At the r2SCAN level, Hf3Ni2Rh2As4 (Pm) shows a first-neighbor distance r(Ni–As) of 2.32 Å, a first-neighbor distance r(Rh–As) of 2.45 Å and a first-neighbor distance r(Hf–As) of 2.60 Å.

At the r2SCAN+rVV10 level, ScTlPo2 (R-3m) shows a zz component of the Po electric-field-gradient tensor in its principal axis system of 8.44 ×10²¹ V/m² and a η of the EFG at Po of 0.00.

According to r2SCAN, NaAcTi$_2$O$_6$ (Imm2, no. 44) has a hole effective mass along the c axis of 2.1 m0, a hole eff. mass (a direction) of 2.1 m0 and a hole effective mass along b of 2.9 m0.

At the r2SCAN level, high-pressure clinoenstatite (MgSiO3) (C2/c) shows a bulk elastic modulus of 121 GPa. When it is measured, the bulk modulus is 106.9 GPa (high-pressure clinoenstatite, 300 K, isothermal, uncertainty 26 GPa).

According to r2SCAN, MgInAl2 (P4mm) has a mean Bader atomic volume of magnesium of 7.5 Å^3, a mean Bader atomic volume of indium of 28.1 Å^3 and a mean Bader atomic volume of aluminum of 21.4 Å^3.

According to r2SCAN, Tl2SrF8 (C2/m) has an electron effective mass along a direction 3° from [10$\bar{1}$] of 0.40 m0, an electron effective mass along [010] of 0.48 m0 and an electron effective mass along a direction 24° from [101] of 0.50 m0.

At the r2SCAN level, Sr$_2$AcRuO$_6$ (P2$_1$/c, no. 14) shows a formation enthalpy of -2.58 eV/atom.

At the r2SCAN+U+rVV10 level, dipotassium tetrachlorocobaltate (K$_2$CoCl$_4$) (P2$_1$/c, no. 14) shows a hole effective mass along b of 48 m0 and a hole effective mass at 5° from [10$\bar{1}$] of 48 m0.

At the r2SCAN+U+rVV10 level, BiMn$_2$I$_8$ (C2/m, no. 12) shows a first-neighbor distance r(Mn–I) of 2.68 Å and a first-neighbor distance r(Bi–I) of 3.08 Å.

According to r2SCAN, NbMnGa$_2$ (P4/mmm, no. 123) has an absorption cross section per unit volume of a small sphere in water from 400 to 700 nm of 14 μm²/μm³ and an absorption cross section per unit volume of a small sphere in water from 700 to 1350 nm of 4.4 μm²/μm³.

According to HSE06, AgTeSeO$_6$ (P$\bar{3}$1c, no. 163) has a largest unsigned sphere-projected magnetic moment among selenium sites of 0.12 μ_B and a largest unsigned sphere-projected magnetic moment among oxygen sites of 0.12 μ_B.

At the r2SCAN level, Zr$_2$CoAg (P4/mmm, no. 123) shows an unscreened Drude plasma frequency ħω_p of 3.94 eV, a lowest bare plasma energy over all polarisations of 2.33 eV, an energy of the lowest plasmon mode of 13.08 eV, a −Re(ε)/Im(ε) at a wavelength of 633 nm of 0.12, an α$_s$ (opaque sample) of 40 % and a light transmittance τ$_v$ of a 10 nm layer of 31 %.